gas-phase reaction NH2CH2CH2NH2 → CH2CHNH2 + NH3 by CCSD(T)//PBE0-D3(BJ) (remark: the same calculation in ωB97M-V missed its lab check on main-group barriers) → single-step activation enthalpy at 298 K 301.3 kJ mol⁻¹